Crystal  Symmetry  System  Method  Result
Ti2InC MAX phase  -  free carriers (electrons)  HSE06 + SOC  Seebeck coefficient at 900 K (doping 1e+18 per cm³) 16 μV/K; Seebeck coefficient at 900 K (doping 1e+19 per cm³) 16 μV/K; Seebeck coefficient at 900 K (doping 1e+20 per cm³) 16 μV/K; Seebeck coefficient at 900 K (doping 1e+21 per cm³) 15 μV/K
chalcopyrite ZnSnP2  I-42d  P 2p3/2 core level  HSE06  binding energy from the valence band top 128.08 eV